DFT results

Nb5Ga3 in I4/mcm; DFT (r2SCAN); ρ_calc: 8.32 g/cm³; E_compound − E_competing phases: 10 meV per atom; energy of cohesion: 5.50 eV/atom; N(E_F): 0.52 per eV per atom
silver iridium oxide Ag₂IrO₄ in C2/m, #12; DFT (r2SCAN); ρ_calc: 8.80 g/cm³; E_compound − E_competing phases: 2 meV per atom; energy of cohesion: 3.96 eV/atom; N(E_F): 0.44 per eV per atom